crystal & space group & theory & Debye temperature Θ$_D$ from the average sound velocity [K] \\
\hline
Mo13 Nb1 Ta2 & P4/mmm & MACE-MPA-0 (machine-learned potential) & 412.4 \\
Al1 Ru3 Sc2 & Cmmm & DFT-PBEsol & 399.0 \\
Ba1 O6 Pt1 Te1 & P312 & DFT-PBEsol & 325.9 \\
Hf1 Sc3 & Pmmn & DFT (r2SCAN) & 300.5 \\
Al1 As4 Ga1 Sc2 & Amm2 & SevenNet-l3i5 (machine-learned potential) & 149.8 \\
Sr2In2Al & C2/m & DFT-PBEsol & 238.1 \\
Cs1 H1 Se1 & R3m & DFT (r2SCAN) & 108.5 \\
Ag1 Ba1 Cu1 S2 & Cmme & MACE-MPA-0 (machine-learned potential) & 186.0 \\
Au1 La2 Rh2 & Cmmm & DFT-PBEsol & 183.0 \\
Be1 S1 Te2 Zn2 & P6$_3$mc & DFT-PBEsol & 281.3 \\
Cu1 O1 Sc3 & Cmcm & DFT-PBEsol & 463.2 \\
V2FeNiSn2 & I-42d & DFT-PBEsol & 356.1 \\